First-principles data

Formula  Symmetry  Case  Functional  Remark  Result
α-quartz GeO2  P3121  Al on Ge's site next to Al on Ge's site, charge -1, spin 1/2, about C1 symmetry, nucleus: O with 1 Ge at 1.70 Å and 1 Al at 1.72 Å, 2.88 Å from the atom with the most spin  PBEsol on HSE06 geometries  -  isotropic ¹⁷O HFCC -0.96 MHz; anisotropic ¹⁷O hyperfine coupling constant b (A∥ = a + 2b) -10.6 MHz; ¹⁷O C$_{Q}$ -5.75 MHz; site spin magnetisation (Voronoi-cell integration) 0.068 electrons
amorphous InGaZnO$_{4}$ with 6.9 OH/nm²  -  gain peak (mostly the O-H stretch of hydrogen-bonded OH bonded to Ga and In) in the infrared difference spectrum (after less before, reacting groups only, field normal to the surface, 20 cm-1 line width) of the step O-AlCl2* + H2O → O-AlCl(OH)* + HCl (earlier: AlCl3 monomer binds at O-H and loses Cl as HCl), simulation cell of 1.2 nm²  r2SCAN+rVV10  not checked against measurements; one small patch, and a learned potential made the glass; noisy force constants; the product may have lower forms  gain in integrated IR intensity per cell, taken as that of one line of matching height 14 km/mol
cubic GaP  -  H-Te pair (H$_{i}$–Te$_{P}$), charge +1, spin 1/2, about Cs symmetry, nucleus: Te with 4 Ga at 2.62 to 2.66 Å and 1 H at 2.64 Å, part of the defect, 5.98 Å from the atom with the most spin  PBEsol on HSE06 geometries  this charge is never the stable one; the isotropic part lacks core polarization; in a test radical the isotropic part was over 25% off the all-electron value  ¹²⁵Te isotropic hyperfine parameter a 5.01 MHz; anisotropic ¹²⁵Te hyperfine constant b (A∥ = a + 2b) -6.11 MHz
Si_C defect near the SiO$_{2}$/4H-SiC interface, polar-face model 3  -  site bound to 4 Si in 4H-SiC, 3.8 Å from interface 1, where its (0001) silicon face meets SiO$_{2}$  hybrid DFT (HSE06)  one site in one model; this method missed its lab check  vertical (+1 → 0) level relative to the valence band maximum of 4H-SiC 0.69 eV; relaxation energy after the vertical transition from charge +1 to 0 0.41 eV; vertical (0 → +1) level relative to the valence band maximum of 4H-SiC -0.04 eV; relaxation energy after the vertical transition from charge 0 to +1 0.32 eV; ΔQ (+1/0) 1.0 amu^½ Å